First-principles data

ordered Hf₀.₅Zr₀.₅O₂ (Pc), Hf-site Ta, polar orthorhombic phase, Hf and Zr in alternate (001) planes, charge 0, spin 1/2, about C1 symmetry, nucleus: O with 1 Ta at 2.04 Å, 1 Zr at 2.14 Å and 1 Hf at 2.15 Å, 2.04 Å from the atom with the most spin
functional: r2SCAN on HSE06 geometries
¹⁷O nuclear quadrupole coupling e²Qq/h: 2.46 MHz
net spin within the atom's Voronoi cell: 0.039 electrons

α-Al2O3 (R-3c), Hf on Al's site next to Hf on Al's site, charge +1, spin 1/2, about D3 symmetry, nucleus: O with 2 Al at 1.87 Å and 2 Hf at 2.15 Å, 2.15 Å from the atom with the most spin, mean of 3 alike
functional: r2SCAN on HSE06 geometries
¹⁷O nuclear quadrupole coupling e²Qq/h: -2.76 MHz
net spin within the atom's Voronoi cell: 0.055 electrons